Computed values

1. CrFeSi2 (P2_1): r²SCAN Drude plasma frequency 0.74 eV, root mean square (RMS) electron velocity on the Fermi surface 1.10 ×10⁵ m/s, ρ_0λ product 114 ×10⁻¹⁶ Ω m², ħω_p,min 0.37 eV, plasma frequency along the direction where it is highest 1.01 eV, ρ × λ (best axis) 73.2 ×10⁻¹⁶ Ω m²